Computed values

| crystal | symmetry | case | functional | remark | result |
|---|---|---|---|---|---|
| Si(111) with a full top-site F termination (one F per top Si atom) after adsorbing 10.4 F per nm² | - | reaction F(g) → F(surface), 1.15 nm² supercell | HSE06//r²SCAN+rVV10 | r2SCAN+rVV10 missed its lab check on metals; a rebuilt layer, which a real surface needn't reach | mean reaction energy (from zero up to this coverage) -4.69 eV |
| transfer of one hydrogen atom from N2H4* to the surface, leaving NH2NH*, on Ir(211) initially covered with 1.6 Cp rings/nm² | - | supercell area of 1.82 nm² | r²SCAN+rVV10//rev-vdW-DF2 | the same calculation in rev-vdW-DF2 missed its lab check on clean surfaces' barriers; the clean surface's cell may differ in width | energy of the transition state less that on the clean surface, both relative to the gas 0.41 eV |
| surface reaction Al(CH3)2Cl_ad → Al(CH3)2_ad + Cl_ad on Al-terminated Al3Ti(110) in the presence of 8.6 coadsorbed Br per nm² | - | supercell area of 1.4 nm² | optB88-vdW//rev-vdW-DF2 | the same calculation in rev-vdW-DF2 missed its lab check on clean surfaces' barriers; the layer has a lower arrangement that the search missed; the surface itself rearranges; counts from the reactant's rearranged layer; the top may be too high, as its layer is in a higher form than the reactant's; may include a further rebuilding of the surface; it binds differently on the clean surface; the clean surface's value is doubtful | energy of the transition state less that on the clean surface, both relative to the gas 2.09 eV |
| gaseous IrH(CO) | - | name: carbonylhydridoiridium | G0W0@ωB97X-D3(BJ)//ωB97X-D3(BJ) | not checked against measurements | binding energy of occupied level 1 (counted from the highest, with levels of like energy grouped) 8.0 eV; binding energy of occupied level 2 (counted from the highest, with levels of like energy grouped) 8.6 eV; binding energy of occupied level 3 (counted from the highest, with levels of like energy grouped) 9.5 eV; binding energy of occupied level 4 (counted from the highest, with levels of like energy grouped) 10.2 eV; binding energy of occupied level 5 (counted from the highest, with levels of like energy grouped) 12.9 eV; binding energy of occupied level 6 (counted from the highest, with levels of like energy grouped) 15.4 eV |
| monoclinic HfO2 | P2_1/c | scandium dopant on a hafnium site adjacent to a zirconium dopant on a hafnium site, charge +1, spin 1, about C1 symmetry, nucleus: O with 2 Hf at 2.16 to 2.26 Å and 1 Sc at 2.19 Å, 2.73 Å from the atom with the most spin | r²SCAN on HSE06 geometries | - | quadrupole coupling eQVzz/h of ¹⁷O -10.9 MHz; net spin on the atom (in its Voronoi cell) 0.704 electrons |
| ordered In0.25Al0.75P | P-43m | zirconium dopant on an indium site, ordered alloy | HSE06 hybrid DFT | this method missed its lab check on levels | emission width at 300 K (hole capture at charge 0) 0.23 eV |
| clean Pt(111) | - | Cl atom (in AlCl2; bonded to Al, and to Pt of the surface) of the adsorbed product of the step AlCl3 → AlCl2* + Cl*, adsorbate coverage of 0.94 per nm² | r²SCAN on r²SCAN+rVV10 geometries | the program warned about the relaxation's electronic state; the product may have lower forms | Bader charge of Cl (ground state) -0.64 e; Bader charge of Cl (with the core hole, counting its charge) -0.06 e; adsorbate's gain of Bader electrons with the core hole (which overstates the charge transfer) 0.53 |
| Zn2SnO4 (P4122) with Ce/(Ce+Zn) = 3.12% (7.7×10²⁰ cm⁻³) | - | uncharged dopants in a regular array, each next to 4 oxygen atoms, r2SCAN lattice as before doping, SOC ignored | LAK on r²SCAN geometries | not checked against measurements; the relaxation didn't fully converge | mean energy of the fourth-lowest majority-spin Ce f level in the conduction band (above the valence band edge) 5.31 eV; bottom of the fourth-lowest majority-spin Ce f level in the conduction band (above the valence band edge) 5.25 eV; top of the fourth-lowest majority-spin Ce f level in the conduction band (above the valence band edge) 5.39 eV; filling of the fourth-lowest majority-spin Ce f level in the conduction band 0.0 %; share on Ce of the fourth-lowest majority-spin Ce f level in the conduction band 90 % |
| reaction Hf(CH3O)(MeCp)2N* → Hf(CH3O)(MeCp)2* + N* on Hf/N-terminated HfN(100) | - | - | rev-vdW-DF2 | this method puts whole depositions too far uphill | reaction energy (each species adsorbed separately) 2.19 eV |
| monoclinic Hf0.5Zr0.5O2 (P21/c) alloyed with Ca and W at 3.12% and 3.12% of the metal sites, respectively | - | fully relaxed, single Hf15Zr15CaWO64 SQS | r²SCAN+rVV10 | - | density 7.932 g/cm³; effective polar phonon frequency 342 cm-1 |
| the reaction MoH2Cp2* → MoHCp2* + H* on Mo(110) precovered with 1.7 (Cp) per nm² | - | 1.75 nm² cell | harmonic transition-state theory on r²SCAN+rVV10//rev-vdW-DF2 | the same calculation in rev-vdW-DF2 missed its lab check on clean surfaces' barriers; an adsorbate's ring lies on the surface, and has nearly left its metal; may be too fast, as any rise to the separated fragments isn't counted | log10 of the forward rate constant in s⁻¹ (200 °C) 11.0; log10 of the forward rate constant in s⁻¹ (300 °C) 11.4; log10 of the forward rate constant in s⁻¹ (400 °C) 11.7 |
| hafnon (HfSiO4) | - | silicon-on-hafnium antisite adjacent to an oxygen monovacancy, charge-state-specific ground-state geometry | DD-r²SCAN | not checked against measurements | relaxation volume (charge 0) -8.5 Å³; slope of the formation energy with tensile biaxial strain in the (001) plane (charge 0) 309 meV/%; slope of the formation energy with tensile strain under uniaxial stress along [100] (charge 0, minimum over orientations) 65 meV/%; slope of the formation energy with tensile strain under uniaxial stress along [100] (charge 0, maximum over orientations) 228 meV/% |